First-principles data

formula	symmetry	case	method	remark	result
bare amorphous Al2O3	-	etch step *AlF + HF(g) → *AlF-F + H (on 1 O) (HF splitting its H-F bond; once the site has reacted with 1 HF), at a site with one Al that starts bonded to F at 1.66, O at 1.71, O at 1.79 and O at 1.83 Å, 1.11 nm² cell	transition-state theory on rev-vdW-DF2//r2SCAN+rVV10	not checked against measurements; one patch of a glass that a learned potential made	log10 of the rate constant of crossing the barrier in s⁻¹ (from the adsorbed state, 25 °C) 7.6; log10 of the rate constant of crossing the barrier in s⁻¹ (from the adsorbed state, 250 °C) 9.8; log10 of the rate constant of crossing the barrier in s⁻¹ (from the adsorbed state, 600 °C) 11.0
amorphous 1:1:2 indium-gallium-zinc oxide	-	O atom (bonded to 2 In, 1 Ga and 1 Zn; 2.94 Å from the defect) at an O vacancy holding two H (charge 0; as two H on metals; the missing O was bonded to 1 In, 1 Ga and 2 Zn; nearest metals In at 2.1 Å, Zn at 2.1 Å, Zn at 2.1 Å, Ga at 2.5 Å and Zn at 3.4 Å)	r2SCAN meta-GGA	not checked against measurements; a learned potential made the glass; with the core hole its sign may differ	initial-state O 1s binding-energy shift (relative to its element's mean in the defect-free film) -0.12 eV; initial-state O 1s binding-energy shift (relative to the same atom without the defect) 0.04 eV
monoclinic Ga₂O₃	-	rhodium substituting for gallium, Ga site in a shell of 6 O, mean radius 2.00 Å, charge states +1 and 0 with net moments of 1 μB and 0 μB respectively	HSE06 + one-dimensional multiphonon theory	the host also self-traps holes; such values missed their lab check badly, and real capture can be far faster	direct multiphonon capture cross-section at 300 K (hole capture at charge 0) 2.6e-17 cm²; direct multiphonon capture cross-section at 150 K (hole capture at charge 0) 2.3e-17 cm²; direct multiphonon capture cross-section at 450 K (hole capture at charge 0) 4e-17 cm²; direct multiphonon capture coefficient at 300 K (hole capture at charge 0) 1.6e-10 cm³/s; activation energy of the capture cross-section near 300 K (hole capture at charge 0) 0.02 eV
bare (111)-oriented copper surface	-	surface Cu atom (bonded to 9 Cu, and to La of the adsorbate; level with the adsorbate-free surface's top heavy atom; one of 4 alike) beside reacted LaCp3 (split into C10H10La (on Cu) and C5H5 (on Cu)), adsorbate coverage of 1.14 per nm²	RPBE ΔSCF on r2SCAN+rVV10 geometries	its lab check passed, but had no case like this; other products may be lower	core-level Cu 2p3/2 binding energy (from the Fermi level, calibrated to one measured line) 932.63 eV; core-level Cu 2p3/2 binding-energy shift (relative to the substrate's own line) -0.18 eV
Au	Fm-3m, no. 225	Cr_Au at the unstable stacking fault along the 1/6[11-2] slip path on (111)	PBEsol on r2SCAN geometries	not checked against measurements	segregation energy (on the site nearest the fault plane, negative if bound) 0.079 eV; segregation energy (on the lowest site near the fault, negative if bound) 0.003 eV
α-quartz SiO₂	-	aluminum substituting for silicon adjacent to a missing oxygen atom, net spin moment: 1 μB for charge 0, 0 μB for charge -1	r2SCAN meta-GGA	one charge is never the lowest (negative U); such values missed their lab check	emission width at 0 K (electron capture at charge 0) 0.77 eV; emission width at 0 K (hole capture at charge -1) 0.65 eV
Ge(100)-(2×1):H with one H per dimer atom	-	etch step (*Ge)2(*GeH)GeI + HI(g) → (*Ge)2GeI2 + *GeH2 (HI breaking the Ge-Ge dimer bond), 1.28 nm² slab model	r2SCAN+rVV10	not checked against measurements	adsorption energy before reaction (negative if bound) -0.22 eV; reaction energy (from the separated reactants to the product) -0.21 eV
Ta(NtBu)(NEt2)3 adsorbed on bare GaN(10-10)	-	coverage 0.55 per nm², intact	r2SCAN+rVV10 in VASP	not checked against measurements; partly dissociated, with a bond stretched by over 18%	adsorption energy (negative if bound) -3.73 eV
Al(CH3CH(CH2)CH3)3 adsorbed on Al/Ni-terminated NiAl(110) precovered with 1.8 CH2CHCH2 per nm²	-	lateral cell area: 1.64 nm²	optB88-vdW//rev-vdW-DF2	the same calculation in rev-vdW-DF2 missed its lab check on clean surfaces	adsorption energy (negative if bound) -1.69 eV
Si2 Ti1	Cmcm, no. 63	Li solute, rich limits from the elemental reference phases or the onset of spontaneous vacancy formation, neglecting secondary compound phases	r2SCAN meta-GGA	not checked against measurements	equilibrium activation energy of diffusion as an interstitial, from its most stable site (Ti-rich) 4.88 eV; equilibrium activation energy of diffusion as an interstitial, from its most stable site (Si-rich) 4.18 eV
a Si vacancy near the interface of SiO2 on Si0.75Ge0.25(110) strained to Si	-	8.7 Å into the Si0.75Ge0.25 from interface 1, at a site bonded to 4 Si	HSE06 hybrid DFT	one site in one model; a nearby site is lower; a lower state of another sort isn't counted; this method missed its lab check	vertical level above valence band of Si0.75Ge0.25 (charge 0 to -1) 0.75 eV; relaxation energy after the vertical transition (charge 0 to -1) 0.23 eV; vertical level above valence band of Si0.75Ge0.25 (charge -1 to 0) 0.29 eV; relaxation energy after the vertical transition (charge -1 to 0) 0.23 eV; mass-weighted displacement ΔQ between the charge states (0/-1) 4.3 amu^½ Å
Mo	Im-3m, no. 229	bismuth as a solute on the (110) face, unreconstructed vicinal (5 4 -1) surface, steps along [1-11], terrace width 11.5 Å, one Bi per 8.1 Å of step length, Bi adatom attached to the step	GGA-PBEsol	converged only to about 0.04 eV	change in the work function from the clean surface's -0.02 eV